Calculated properties

compound	space group	system	method	remark	defect formation energy [eV]
In4AsSb3	Pm, #6	neutral As-site vacancy (V(As)), vs. pure elements, 32 atoms/cell	vdW-DF-cx	doubtful: it includes the strain energy of another functional's geometry	2.09